Simulation summary

formula; space group; theory; formation energy [eV per atom]; expt.
double perovskite Ba₂SmTaO₆; I4/m; r²SCAN; -3.42; -
monoclinic VO₂(OH); C2; r²SCAN+rVV10; -1.99; -
orthorhombic KSr₂TaO₅; Immm; r²SCAN+rVV10; -3.04; -
BaTi2P2O; P4/mmm; r²SCAN; -1.84; -
hexagonal PbClF; P6̄m2; r²SCAN; -1.94; PbClF (P4/nmm): formation enthalpy = -534.7 kJ/mol (298 K)
Mg2MnSbN; P4/mmm; r²SCAN; -0.61; -
hexagonal Zr₂CSb; P6₃/mmc; r²SCAN; -0.90; -
hexagonal Sr₂ZnAlGe₂; P6̄m2; r²SCAN; -0.58; -
trigonal HfNiBi₂; P3m1; LDA; -0.09; -
HfTaB2P; P3m1; r²SCAN; -1.00; -
orthorhombic TiP₂Se₂S₄; Fdd2; r²SCAN; -0.64; -
tetragonal NbGeSb; P4/nmm; r²SCAN; -0.36; -
LaAcGa2O6; R32; r²SCAN; -2.96; -
monoclinic K₃Bi₂(AsO₄)₃; C2/c; r²SCAN; -1.67; -
orthorhombic PdSiS₃; Pmma; HSE06+D3; -0.64; -
rhombohedral TlAcSe₂; R3̄m; r²SCAN; -1.67; -
trigonal Mg₃Pd₂AuH₃; P3̄m1; r²SCAN; -0.40; -
Zr2TiTe2; I4/mmm; r²SCAN+D4; -0.81; -
hexagonal NaBa₄Zn₂Ga₃Bi; P6̄m2; r²SCAN; -0.53; -
rhombohedral Sb₃O₃(BO₃); R3; r²SCAN+rVV10; -1.63; -
trigonal Cd₃Ti₄S₈Cl₆; P3̄; r²SCAN+D4; -1.46; -
alpha-PbO₂; Pbcn; r²SCAN+rVV10; -1.03; formation enthalpy = -63.2 kcal/mol (α, 298 K)
trigonal Al; P3̄m1; r²SCAN; 0.01; -
monoclinic GeCl₂; C2/c; rev-vdW-DF2; -0.92; -
LiSbF6; R-3; r²SCAN; -2.74; -
YFe2B2; I4/mmm; r²SCAN; -0.34; -
cubic Na₄Al₃Ge₃O₁₂Cl; P4̄3n; r²SCAN; -2.42; -
rhombohedral LiLaO₂; R3̄m; r²SCAN+U; -3.00; -
rhombohedral SrSn₃S₄; R3m; r²SCAN+rVV10; -0.97; -
hexagonal KPd₃P₄; P6/mmm; r²SCAN; -0.44; -
LiCeNi2P2; P-3m1; r²SCAN; -1.01; -
orthorhombic YGaSe₃; Cmc2₁; HSE06+D3; -1.40; -